Calculated properties

tetragonal yttrium iridium palladium germanide (Y$_2$Ir$_3$PdGe$_4$) (P$\bar{4}$m2, no. 115)
functional: r²SCAN
imaginary part of the dielectric constant due to interband transitions at 0.5 eV: 49
imaginary part of the dielectric constant due to interband transitions at 0.75 eV: 55
imaginary part of the dielectric constant due to interband transitions at 1 eV: 44
imaginary part of the dielectric constant due to interband transitions at 1.25 eV: 36
imaginary part of the dielectric constant due to interband transitions at 1.5 eV: 24
imaginary part of the dielectric constant due to interband transitions at 2 eV: 12

Fe5NiSi2 (P-4m2)
functional: r²SCAN
3d orbital population per Fe atom (occupied states): 6.9
centroid of the occupied Fe 3d PDOS (E$_F$ = 0): -2.62 eV
3d orbital population per Ni atom (occupied states): 8.9
centroid of the occupied Ni 3d PDOS (E$_F$ = 0): -2.79 eV
3p orbital population per Si atom (occupied states): 3.3
centroid of the occupied Si 3p PDOS (E$_F$ = 0): -4.83 eV

orthorhombic Mg-Mn-Sn compound MgMnSn (Pnma, no. 62)
functional: r²SCAN
density of states at the Fermi energy: 0.062 per eV per atom

Sc6As5P (C2/m)
functional: r²SCAN
formation energy from the elements: -1.6 eV/atom

tetragonal uranium plutonium sulfide (UPu$_4$S$_{10}$) (I4/m, no. 87)
functional: r²SCAN
mean atomic volume: 23 Å³/atom

trigonal potassium lithium molybdenum oxide (K$_3$LiMo$_2$O$_8$) (P$\bar{3}$m1, no. 164)
functional: r2SCAN shifted to the HSE06 gap
n(0): 1.81
high-frequency dielectric constant: 3.28
refractive index at 589 nm: 1.85
optical anisotropy Δn in the long-wavelength limit: 0.040
optical birefringence at 589 nm: 0.042
Abbe number V$_d$: 34

Gd2Pd2Cd (P4/mbm)
functional: r²SCAN
EFG V$_{zz}$ (Gd): 6.08 ×10²¹ V/m²
quadrupole asymmetry parameter for gadolinium: 0.03
Gd quadrupolar coupling constant C$_Q$ (absolute value): 187 MHz
highest NQR transition frequency for Gd: 93.3 MHz
EFG V$_{zz}$ (Pd): 9.29 ×10²¹ V/m²
quadrupole asymmetry parameter for palladium: 0.54

orthorhombic potassium nickel bromide (KNiBr$_3$) (Pnma, no. 62)
functional: r2SCAN+U+rVV10
m$_e$*: 7.60 m_0

TiCoGa (R3m)
functional: r²SCAN
density of states at the Fermi energy: 0.36 per eV per atom

triclinic potassium mercury ruthenium oxide (KHgRu$_2$O$_8$) (P$\bar{1}$, no. 2)
functional: r²SCAN
m$_e$*: 3.60 m_0

Sc2MnPd9 (P4/mmm)
functional: r²SCAN
largest on-site spin moment (sphere-integrated): 4.21 Bohr magnetons

Sc7Ir2Te2 (Imm2)
functional: r²SCAN
d$_{NN}$(Sc–Ir): 2.66 angstrom
d$_{NN}$(Sc–Te): 2.92 angstrom

hexagonal niobium vanadium aluminum boride (Nb$_2$VAlB$_8$) (P6/mmm, no. 191)
functional: r²SCAN
C11: 634 GPa
C12: 81.7 GPa
C13: 122 GPa
C33: 429 GPa
C44: 131 GPa

monoclinic rubidium calcium copper chloride (Rb$_3$Ca$_2$CuCl$_9$) (C2/m, no. 12)
functional: HSE
size of the largest magnetic moment inside any copper atomic sphere: 0.71 Bohr magnetons

orthorhombic Mn-Co-In compound Mn$_2$CoIn (Imm2, no. 44)
functional: r²SCAN
C44: 33.9 GPa
C55: 110 GPa
C66: 105 GPa

rhombohedral Ba-Au-Zn compound Ba$_2$AuZn (R3m, no. 160)
functional: r2SCAN+rVV10
remark: metallic, and in good metals electrons carry most of the heat
Pugh's ductility index (B/G): 3.26
longitudinal sound velocity: 2.09 km s⁻¹
speed of sound (transverse waves): 0.97 km s⁻¹
Debye velocity: 1.10 km s⁻¹
θ$_{Debye}$: 96 K
minimum phonon thermal conductivity: 0.20 W/(m·K)